When AlGa₅As₆ (C222) is calculated with PBE (remark: without LO-TO splitting), the highest zone-center phonon is 346 cm-1.
We ran PBE on TiNbSi4 (F222) (-1.2% biaxial strain in the (010) plane) and found that its lattice constant a is 4.764 Å, its lattice constant b is 8.371 Å, its lattice constant c is 8.521 Å, its density is 4.947 g/cm³, its mean distance to the nearest neighbour is 2.521 Å and its shortest distance from Si to its first shell of neighbours is 2.502 Å.
When HfSb (Pm3̄m) is calculated with PBE, the volume is 22.3 Å³/atom.
We ran LDA on PaBr₄ (I4₁/amd) and found that its largest spin moment on one atom is 0.997 μB.